Computed values

## rutile MgF2 (P42/mnm), -4.5% uniaxial strain along [100], other dimensions held
HSE06@PBE results
calculated E$_g$^dir: 9.659 eV
experiment: unstrained MgF2 (P42/mnm): optical gap = 11.8 eV (single crystal)

## InTeCl (P63mc)
PW91 results
calculated E$_g$^dir: 0.798 eV

## TiNiGe half-Heusler
DFT-PBE results
minimum optical phonon frequency ω$_{min}$ at the Γ point (imaginary modes negative): 234.8 cm-1

## Pt3NiSi4 (Pm)
WC results
remark: doubtful: it includes the strain energy of another functional's geometry
E$_{form}$: -0.66 eV atom⁻¹